First-principles data

Task: estimate the PET-OMat-S (machine-learned potential) result for CsSnPBr6 (space group P312).
Answer: E_f -0.92 eV atom⁻¹

Q: What does PBEsol give for MnNiCu5 (space group Cm) (remark: not the ground state)?
A: The mean distance d_avg of the 12 nearest atoms from the Mn site is 2.549 Å.